Computed values

When tetragonal Co1 N2 O1 Sr3 in P4/mmm is calculated with r²SCAN, the principal EFG component V<sub>zz</sub> at the Co site is -25.9 ×10²¹ V/m², the asymmetry parameter of the electric field gradient at Co is 0.04, the Co NQCC (absolute value) is 263 MHz, the highest zero-field quadrupole resonance frequency of the Co nuclei is 56.4 MHz, the principal EFG component V<sub>zz</sub> at the O site is -1.43 ×10²¹ V/m² and the asymmetry parameter of the electric field gradient at O is 0.02.
We ran r²SCAN on MgHfZnIn in Pmmm and found that its principal EFG component V<sub>zz</sub> at the In site is 14.9 ×10²¹ V/m², its asymmetry parameter of the electric field gradient at In is 0.45, its In NQCC (absolute value) is 278 MHz and its highest zero-field quadrupole resonance frequency of the In nuclei is 45.6 MHz.
When Ti<sub>2</sub>Fe<sub>3</sub>Si<sub>4</sub> in Cmce is calculated with r²SCAN, the principal EFG component V<sub>zz</sub> at the Ti site is -3.51 ×10²¹ V/m², the asymmetry parameter of the electric field gradient at Ti is 1, the Ti NQCC (absolute value) is 21.0 MHz and the highest zero-field quadrupole resonance frequency of the Ti nuclei is 4.01 MHz.
When rhombohedral Bi1 I6 In1 Na2 in R3 is calculated with r²SCAN+rVV10, the principal EFG component V<sub>zz</sub> at the Bi site is 1.37 ×10²¹ V/m², the asymmetry parameter of the electric field gradient at Bi is 0.00, the Bi NQCC (absolute value) is 14.0 MHz, the highest zero-field quadrupole resonance frequency of the Bi nuclei is 2.33 MHz, the principal EFG component V<sub>zz</sub> at the In site is 0.48 ×10²¹ V/m² and the asymmetry parameter of the electric field gradient at In is 0.00.
We ran r²SCAN on CaZrNbIr<sub>2</sub> in I-4m2 and found that its principal EFG component V<sub>zz</sub> at the Ca site is 1.69 ×10²¹ V/m², its asymmetry parameter of the electric field gradient at Ca is 0.00, its Ca NQCC (absolute value) is 1.67 MHz, its highest zero-field quadrupole resonance frequency of the Ca nuclei is 0.358 MHz, its principal EFG component V<sub>zz</sub> at the Zr site is 11.8 ×10²¹ V/m² and its asymmetry parameter of the electric field gradient at Zr is 0.00.
When Hf<sub>2</sub>Au<sub>2</sub>In in P4<sub>2</sub>/mnm is calculated with r²SCAN, the principal EFG component V<sub>zz</sub> at the In site is 3.77 ×10²¹ V/m², the asymmetry parameter of the electric field gradient at In is 0.00, the In NQCC (absolute value) is 70.4 MHz and the highest zero-field quadrupole resonance frequency of the In nuclei is 11.7 MHz.
We ran r²SCAN+U+rVV10 on CuCl<sub>2</sub>·2H<sub>2</sub>O in Pmna and found that its principal EFG component V<sub>zz</sub> at the Cu site is -16.7 ×10²¹ V/m², its asymmetry parameter of the electric field gradient at Cu is 0.29, its Cu NQCC (absolute value) is 88.8 MHz, its highest zero-field quadrupole resonance frequency of the Cu nuclei is 45.0 MHz, its principal EFG component V<sub>zz</sub> at the O site is -16.8 ×10²¹ V/m² and its asymmetry parameter of the electric field gradient at O is 0.42.
When Ruddlesden-Popper Sr<sub>3</sub>Mn<sub>2</sub>O<sub>7</sub> is calculated with r²SCAN+U, the principal EFG component V<sub>zz</sub> at the Mn site is -2.27 ×10²¹ V/m², the asymmetry parameter of the electric field gradient at Mn is 0.01, the Mn NQCC (absolute value) is 18.1 MHz and the highest zero-field quadrupole resonance frequency of the Mn nuclei is 5.43 MHz.
We ran r²SCAN on Rh<sub>2</sub>Zn<sub>6</sub>Ga in C2/m and found that its principal EFG component V<sub>zz</sub> at the Rh site is 3.79 ×10²¹ V/m², its asymmetry parameter of the electric field gradient at Rh is 0.97, its principal EFG component V<sub>zz</sub> at the Ga site is 11.1 ×10²¹ V/m², its asymmetry parameter of the electric field gradient at Ga is 0.46, its Ga NQCC (absolute value) is 45.9 MHz and its highest zero-field quadrupole resonance frequency of the Ga nuclei is 23.7 MHz.
When Dy3BeCrS7 in P63 is calculated with r²SCAN, the principal EFG component V<sub>zz</sub> at the Be site is 0.111 ×10²¹ V/m², the asymmetry parameter of the electric field gradient at Be is 0.00, the Be NQCC (absolute value) is 0.142 MHz, the highest zero-field quadrupole resonance frequency of the Be nuclei is 0.071 MHz, the principal EFG component V<sub>zz</sub> at the Cr site is -1.07 ×10²¹ V/m² and the asymmetry parameter of the electric field gradient at Cr is 0.00.
We ran r²SCAN+rVV10 on Cs<sub>2</sub>Ag<sub>2</sub>PuTe<sub>4</sub> in C2/m and found that its principal EFG component V<sub>zz</sub> at the Cs site is -4.80 ×10²¹ V/m², its asymmetry parameter of the electric field gradient at Cs is 0.08, its Cs NQCC (absolute value) is 0.398 MHz, its highest zero-field quadrupole resonance frequency of the Cs nuclei is 0.085 MHz, its principal EFG component V<sub>zz</sub> at the Ag site is 0.75 ×10²¹ V/m² and its asymmetry parameter of the electric field gradient at Ag is 0.38.
We ran r²SCAN on TiTa2NbB4 in Pmm2 and found that its principal EFG component V<sub>zz</sub> at the Ti site is 1.20 ×10²¹ V/m², its asymmetry parameter of the electric field gradient at Ti is 0.08, its Ti NQCC (absolute value) is 7.14 MHz, its highest zero-field quadrupole resonance frequency of the Ti nuclei is 1.53 MHz, its principal EFG component V<sub>zz</sub> at the Nb site is 3.00 ×10²¹ V/m² and its asymmetry parameter of the electric field gradient at Nb is 0.99.
When AgCoTe<sub>4</sub> in C2/m is calculated with r²SCAN+rVV10, the principal EFG component V<sub>zz</sub> at the Ag site is -10.2 ×10²¹ V/m², the asymmetry parameter of the electric field gradient at Ag is 0.01, the principal EFG component V<sub>zz</sub> at the Co site is 0.76 ×10²¹ V/m², the asymmetry parameter of the electric field gradient at Co is 0.47, the Co NQCC (absolute value) is 7.67 MHz and the highest zero-field quadrupole resonance frequency of the Co nuclei is 1.61 MHz.
When LaCo<sub>8</sub>Si<sub>5</sub> in I4/mcm is calculated with r²SCAN, the principal EFG component V<sub>zz</sub> at the La site is 1.34 ×10²¹ V/m², the asymmetry parameter of the electric field gradient at La is 0.00, the La NQCC (absolute value) is 6.67 MHz and the highest zero-field quadrupole resonance frequency of the La nuclei is 1.43 MHz.
We ran r²SCAN+rVV10 on Ba<sub>8</sub>As<sub>5</sub>F in I-4 and found that its principal EFG component V<sub>zz</sub> at the F site is -0.25 ×10²¹ V/m² and its asymmetry parameter of the electric field gradient at F is 0.00.
When Sr<sub>2</sub>AgGa in P2<sub>1</sub>/m is calculated with r²SCAN, the principal EFG component V<sub>zz</sub> at the Ag site is -15.2 ×10²¹ V/m², the asymmetry parameter of the electric field gradient at Ag is 0.25, the principal EFG component V<sub>zz</sub> at the Ga site is 3.65 ×10²¹ V/m², the asymmetry parameter of the electric field gradient at Ga is 0.22, the Ga NQCC (absolute value) is 15.1 MHz and the highest zero-field quadrupole resonance frequency of the Ga nuclei is 7.61 MHz.